vanadium(IV) oxyfluoride (VOF2) in P1, triclinic by r²SCAN+U and HSE06 (remark: signs depend on the cell's orientation) → piezoelectric tensor component e11 0.36 C/m2, piezoelectric tensor component e12 0.01 C/m2, piezoelectric tensor component e13 0.15 C/m2, piezoelectric tensor component e14 0.12 C/m2, piezoelectric tensor component e15 -0.07 C/m2, piezoelectric tensor component e16 -0.06 C/m2
CoCa6N5 in P6_3/mcm, hexagonal, T/K = 600 by r2SCAN → 100 × F_cubic/F_harmonic at classical thermal displacements 25, percentage of the inverse lifetime of heat-carrying phonons due to four-phonon collisions 17, wave-like tunneling share of κ_L in percent 25
silver(I) phosphate (Ag3PO4) in C2/c, monoclinic by r2SCAN → wavenumber of the highest-lying longitudinal polar phonon 1028 cm⁻¹
hafnium trisulphide (HfS3) in Cmcm, orthorhombic by r²SCAN+rVV10 → percentage lattice strain Δa/a at 1% volume dilatation 0.24, percent change in lattice parameter b per 1% change in volume 0.64, Δc/c_0 in percent at a ΔV/V_0 of 1% 0.12
CdK4As2 in R-3m, rhombohedral by r²SCAN + SOC (remark: The undoped crystal's own electrons and holes change the coefficient by 10 μV/K or more up to 10¹⁹ per cm³ at 900 K, and the second set's often at heavier doping and lower temperature too. Those values, of which some even have their sign reversed, hang on the gap, and on giving electrons and holes the same relaxation time. r2SCAN usually makes a gap too narrow. HSE06 gives these bands a gap of 1.28 eV) → intrinsic electrical conductivity divided by the relaxation time at 600 K 0.00074 ×10¹⁸ per Ω m s, intrinsic electrical conductivity divided by the relaxation time at 900 K 0.032 ×10¹⁸ per Ω m s
Mn2K3Cl7 in I4/mmm, tetragonal by r²SCAN+U+rVV10 (remark: has imaginary modes; without LO-TO splitting) → highest phonon wavenumber at q = 0 (without LO–TO splitting) 269 cm⁻¹
AgZnInTe3 in Cm by r²SCAN+rVV10 and r²SCAN (remark: signs depend on the cell's orientation) → piezoelectric tensor component e31 -0.04 C/m2, piezoelectric tensor component e32 0.02 C/m2, piezoelectric tensor component e33 -0.04 C/m2, piezoelectric tensor component e35 -0.03 C/m2
alpha-Sr2VO4 in I4/mmm by r²SCAN+U → mean force-constant self-term for Sr 124 N/m, mean force-constant self-term for V 353 N/m, mean force-constant self-term for O 163 N/m
Sn2SrO3 in Pcca, orthorhombic, holes by r²SCAN + SOC → maximum PF/τ at 300 K 8.6 ×10¹⁰ W/(m K² s), maximum PF/τ at 600 K 12 ×10¹⁰ W/(m K² s), maximum PF/τ at 900 K 15 ×10¹⁰ W/(m K² s)
Bi2PrO4I in P4/mmm, tetragonal, T/K = 600 by r2SCAN → Λ_median of heat-carrying phonons 6.2 nm, median group velocity of heat-carrying phonons 2.0 km/s, κ-weighted median phonon relaxation time 4.0 ps
NbInBa4O8 in Cmmm, orthorhombic, electron carriers by r²SCAN + SOC → S at carrier concentration 1e+18 cm⁻³ and T = 300 K -538 μV K⁻¹, S at carrier concentration 1e+19 cm⁻³ and T = 300 K -342 μV K⁻¹, S at carrier concentration 1e+20 cm⁻³ and T = 300 K -161 μV K⁻¹, S at carrier concentration 1e+21 cm⁻³ and T = 300 K -70 μV K⁻¹
ZnK2Ge2O6 in C222_1, orthorhombic, holes by HSE06 + SOC → maximum PF/τ at 300 K 5.2 ×10¹⁰ W/(m K² s), maximum PF/τ at 600 K 7.0 ×10¹⁰ W/(m K² s), maximum PF/τ at 900 K 7.5 ×10¹⁰ W/(m K² s)
GdCsSiS4 in P2_12_12_1, orthorhombic by r²SCAN+rVV10 and HSE06 (remark: signs depend on the cell's orientation) → piezoelectric strain constant d14 0.0 pC/N, piezoelectric strain constant d25 2.6 pC/N, piezoelectric strain constant d36 -2.2 pC/N
Cr2MgO6 in Amm2, orthorhombic by r²SCAN+U → one-dimensional rms displacement of Mg atoms at 0 K 0.054 Å, one-dimensional rms displacement of Cr atoms at 0 K 0.042 Å, one-dimensional rms displacement of O atoms at 0 K 0.066 Å
Y2Cs3Br9 in R-3c, rhombohedral by r²SCAN+rVV10 and r²SCAN → α_e 9.96, Fröhlich coupling constant α for holes 6.61, mean LO phonon frequency ω_LO 15 meV
RhCuS2 in R-3m, rhombohedral, electron carriers by HSE06 + SOC → maximum PF/τ at 300 K 16 ×10¹⁰ W/(m K² s), maximum PF/τ at 600 K 51 ×10¹⁰ W/(m K² s), maximum PF/τ at 900 K 100 ×10¹⁰ W/(m K² s)
MgCo2S4 in Fd-3m by r2SCAN (remark: without LO-TO splitting) → highest phonon wavenumber at q = 0 (without LO–TO splitting) 418 cm⁻¹
AsTeSe3 in P2_1/m, monoclinic by HSE06 + SOC → intrinsic σ/τ along the most conductive axis at 300 K 170 ×10¹⁸ per Ω m s, intrinsic σ/τ along the most conductive axis at 600 K 170 ×10¹⁸ per Ω m s, intrinsic σ/τ along the most conductive axis at 900 K 170 ×10¹⁸ per Ω m s, undoped σ/τ along the second-best conducting axis at 300 K 120 ×10¹⁸ per Ω m s, undoped σ/τ along the second-best conducting axis at 600 K 120 ×10¹⁸ per Ω m s, undoped σ/τ along the second-best conducting axis at 900 K 110 ×10¹⁸ per Ω m s
argyrodite Ag7PS6 by r2SCAN → single-crystal elastic constant C11 65.1 GPa, single-crystal elastic constant C12 41.2 GPa, single-crystal elastic constant C44 15.4 GPa
Ba5Sb2O2 in P4/mmm, tetragonal by HSE06 + SOC → undoped Seebeck coefficient at 600 K in the density-of-states scattering model -31 μV K⁻¹, undoped Seebeck coefficient at 900 K in the density-of-states scattering model -82 μV K⁻¹
CuBaAsS4 in I-4, tetragonal by r²SCAN and r²SCAN+rVV10 → n_o 2.586, n (E ∥ c) 2.401
Nd4O4Se3 in Amm2, orthorhombic by r2SCAN → mean force-constant self-term for Nd 198 N/m, mean force-constant self-term for O 157 N/m, mean force-constant self-term for Se 87 N/m
In2Zn3F8 in C2/m, monoclinic, electron carriers by r²SCAN + SOC → S at carrier concentration 1e+18 cm⁻³ and T = 900 K -724 μV K⁻¹, S at carrier concentration 1e+19 cm⁻³ and T = 900 K -526 μV K⁻¹, S at carrier concentration 1e+20 cm⁻³ and T = 900 K -330 μV K⁻¹, S at carrier concentration 1e+21 cm⁻³ and T = 900 K -147 μV K⁻¹
A-site-ordered perovskite Mn4Cu3CaO12 by r²SCAN+U → one-dimensional rms displacement of Ca atoms at 298 K 0.071 Å, one-dimensional rms displacement of Cu atoms at 298 K 0.063 Å, one-dimensional rms displacement of Mn atoms at 298 K 0.050 Å, one-dimensional rms displacement of O atoms at 298 K 0.068 Å